Computed values

Task: estimate the DFT (LDA) result for Ba₄N₂HI [R-3m, No. 166].
Answer: mean electron effective mass 0.67 electron masses

Task: estimate the DFT-PBEsol result for SrTa₂S₄O₂ [C2, No. 5].
Answer: mean electron effective mass 1.38 electron masses